We ran r2SCAN on RuSrO3 in Cmcm, #63 and found that its E_form is -2.0 eV atom⁻¹.
When Nb3ScO6 in P6322, #182 is calculated with r2SCAN, the E_form is -2.9 eV atom⁻¹.
When AlFe5S8 in R-3m, #166 is calculated with r2SCAN, the E_form is -0.7 eV atom⁻¹.
When MgVSiO4 in Imma is calculated with r2SCAN+U, the E_form is -2.9 eV atom⁻¹.